First-principles data

CC(O)O adsorbed on Ru(0001) | rev-vdW-DF2 | minimum adsorbate–surface C–Ru distance: 1.98 angstrom | minimum adsorbate–surface O–Ru distance: 2.09 angstrom | internal C-C bond length of the adsorbate: 1.52 angstrom | longest carbon-oxygen bond length in the adsorbate: 1.34 angstrom